r2SCAN-L gives RbAlC2O6 (R-3) (remark: doubtful) a hole effective mass m_h* harmonically averaged over directions of 4.231 m0.
GGA-PBEsol gives H1 K1 Rb2 Te1 (P4/mmm) a hole effective mass m_h* harmonically averaged over directions of 0.717 m0, a G_Hill of 11.21 GPa, a Young's modulus (Voigt–Reuss–Hill average) of 27.05 GPa, a c11 of 34.66 GPa and a c12 of 3.52 GPa.
TASK predicts that Be2 Cd3 Se5 (R3m) has a hole effective mass m_h* harmonically averaged over directions of 0.453 m0.
GGA-PBEsol gives Ba4 Ge1 O8 Si1 (Pmn21) (remark: doubtful) a hole effective mass m_h* harmonically averaged over directions of 3.157 m0.
GGA-PBEsol predicts that Ba2 In1 Sb2 Tl1 (Cm) has a hole effective mass m_h* harmonically averaged over directions of 0.350 m0, a G_Hill of 17.83 GPa, a Young's modulus (Voigt–Reuss–Hill average) of 45.12 GPa, a highest Γ-point phonon frequency of the simulation cell of 130.3 cm⁻¹, a ΔE_mix vs. P63mc BaTlSb and P63mc BaInSb of 0.948 meV atom⁻¹ and a ν_H of 0.265.
BEEF-vdW predicts that La2Al2Se3S (Cm) has a hole effective mass m_h* harmonically averaged over directions of 0.342 m0, a G_Hill of 34.98 GPa, a Young's modulus (Voigt–Reuss–Hill average) of 87.07 GPa, a highest Γ-point phonon frequency of the simulation cell of 322.4 cm⁻¹, a ΔE_mix vs. Pm LaAlSe2 and Pm LaAlS2 of 15.82 meV atom⁻¹ and a ν_H of 0.244.
r²SCAN predicts that Cu2HgCl2Br2 (C2) (remark: doubtful: the gap is so narrow that the bands may be inverted) has a hole effective mass m_h* harmonically averaged over directions of 0.906 m0.
rVV10 gives SrBi2S4 (R-3m) a hole effective mass m_h* harmonically averaged over directions of 0.561 m0, a G_Hill of 23.41 GPa, a Young's modulus (Voigt–Reuss–Hill average) of 58.92 GPa, a c11 of 89.02 GPa and a c12 of 26.85 GPa.
r²SCAN gives Cd1 Hg2 Te4 Zn1 (I-4) a hole effective mass m_h* harmonically averaged over directions of 0.093 m0.
SCAN gives As1 Fr4 P1 Zn1 (R3m) a hole effective mass m_h* harmonically averaged over directions of 1.058 m0.
GGA-PBEsol gives Ca2 S3 Sr1 (P-3m1) a hole effective mass m_h* harmonically averaged over directions of 0.477 m0, a G_Hill of 38.79 GPa, a Young's modulus (Voigt–Reuss–Hill average) of 95.31 GPa, a c11 of 106.8 GPa and a c12 of 30.28 GPa.
DFT-LDA predicts that Ca4BiSe2I (I4/mmm) has a hole effective mass m_h* harmonically averaged over directions of 0.351 m0, a G_Hill of 29.07 GPa, a Young's modulus (Voigt–Reuss–Hill average) of 71.45 GPa, a c11 of 106.8 GPa and a c12 of 14.52 GPa.
GGA-PBEsol gives Ca2 Sr1 Te3 (P-3m1) a hole effective mass m_h* harmonically averaged over directions of 0.309 m0, a G_Hill of 23.93 GPa, a Young's modulus (Voigt–Reuss–Hill average) of 59.54 GPa, a c11 of 68.62 GPa and a c12 of 20.22 GPa.
HSE predicts that F6 Li1 Na1 Pd1 (P312) (remark: doubtful) has a hole effective mass m_h* harmonically averaged over directions of 5.441 m0.
GGA-PBEsol gives InAl4P4Sb (R3m) (remark: doubtful: the gap is so narrow that the bands may be inverted) a hole effective mass m_h* harmonically averaged over directions of 0.278 m0.
GGA-PBEsol predicts that Cs2 Ga1 In1 Se4 (C2) has a hole effective mass m_h* harmonically averaged over directions of 1.173 m0, a G_Hill of 6.12 GPa, a Young's modulus (Voigt–Reuss–Hill average) of 15.81 GPa, a highest Γ-point phonon frequency of the simulation cell of 259.2 cm⁻¹, a ΔE_mix vs. C2/c CsInSe2 and C2/c CsGaSe2 of 4.483 meV atom⁻¹ and a ν_H of 0.291.
DFT-LDA gives O6 Sb1 Sc1 Zn2 (R3) a hole effective mass m_h* harmonically averaged over directions of 3.667 m0.
HSE12 predicts that As1 Ru1 Sb1 (Pmn21) (remark: doubtful) has a hole effective mass m_h* harmonically averaged over directions of 0.419 m0.
GGA-PBEsol predicts that Cd1 P8 Zn3 (P1) has a hole effective mass m_h* harmonically averaged over directions of 0.415 m0, a G_Hill of 40.07 GPa, a Young's modulus (Voigt–Reuss–Hill average) of 101.7 GPa, a highest Γ-point phonon frequency of the simulation cell of 470.5 cm⁻¹, a ΔE_mix vs. Pna21 CdP2 and Pna21 ZnP2 of 9.981 meV atom⁻¹ and a ν_H of 0.268.
r²SCAN gives NaCuHgSiSSe3 (P1) (remark: doubtful) a hole effective mass m_h* harmonically averaged over directions of 1.380 m0.
r2SCAN+D3(BJ) gives Br2 Sr2 Te1 (R-3m) a hole effective mass m_h* harmonically averaged over directions of 0.753 m0.
r²SCAN gives NaAlSe2O8 (C2/m) (remark: doubtful) a hole effective mass m_h* harmonically averaged over directions of 1.980 m0.
rev-vdW-DF2 predicts that Ge3 S4 Se4 Si1 (Imm2) (remark: doubtful) has a hole effective mass m_h* harmonically averaged over directions of 1.015 m0.
TASK predicts that Ir1 Rb1 Se2 (P-3m1) has a hole effective mass m_h* harmonically averaged over directions of 0.910 m0.
HSE predicts that Cd1 Hg2 In3 O3 Sb3 (Cm) (remark: doubtful) has a hole effective mass m_h* harmonically averaged over directions of 0.305 m0.
r²SCAN predicts that Br4 Ca2 Cl2 K1 Na1 (Amm2) has a hole effective mass m_h* harmonically averaged over directions of 1.456 m0, a highest Γ-point phonon frequency of the simulation cell of 236.6 cm⁻¹ and a ΔE_mix vs. Cmcm KCaClBr2 and Cmcm NaCaClBr2 of 2.669 meV atom⁻¹.
AM05+U predicts that Cu3 Se3 Ta1 Te1 (R3m) has a hole effective mass m_h* harmonically averaged over directions of 0.531 m0.
DFT-LDA gives CsMgCuSe2 (Cmme) (remark: doubtful) a hole effective mass m_h* harmonically averaged over directions of 1.010 m0.
SCAN+rVV10 predicts that zinc titanium nitride (ZnTiN2) (I-42d) has a hole effective mass m_h* harmonically averaged over directions of 0.956 m0.
GGA-PBEsol gives F1 H4 K5 (C2/m) (remark: doubtful) a hole effective mass m_h* harmonically averaged over directions of 1.758 m0.
AK13 predicts that Al1 Bi1 O6 Sr2 (I4/m) (remark: doubtful) has a hole effective mass m_h* harmonically averaged over directions of 1.450 m0.
GGA-PBEsol predicts that lithium indium oxide (LiInO2) (I-42d) has a hole effective mass m_h* harmonically averaged over directions of 0.837 m0, a G_Hill of 22.35 GPa, a Young's modulus (Voigt–Reuss–Hill average) of 60.82 GPa, a c11 of 75.44 GPa and a c12 of 67.92 GPa.